Calculated properties

| crystal | case | functional | remark | mean Bader charge per cation in cation plane 1 [e] | mean Bader charge per cation in cation plane 2 [e] | mean Bader charge per cation in cation plane 3 [e] | mean Bader charge per cation in cation plane 4 [e] | mean Bader charge per cation in cation plane 5 [e] | mean Bader charge per cation in cation plane 6 [e] |
|---|---|---|---|---|---|---|---|---|---|
| shorted metal-ferroelectric-metal structure of Pca2_1 Hf0.5Zr0.5O2(111) with Ru(0001) as top and bottom electrodes | 6 cation planes thick, ordered alloy, hcp Ru strained to fit the film, abrupt single-domain model, polarization counted from cubic fluorite, with 1/2 F added for each outermost cation at its top interface, polarized away from the top interface, planes counted from the interface that the polarization points away from | r²SCAN+rVV10 | not checked against measurements | 2.67 | 2.67 | 2.67 | 2.67 | 2.67 | 2.52 |